First-principles data

Bi2Sb2Se3Te3 (R3m), R3m order with 20% unlike pairs by r2SCAN+D3(BJ) -> calculated band gap 0.4 eV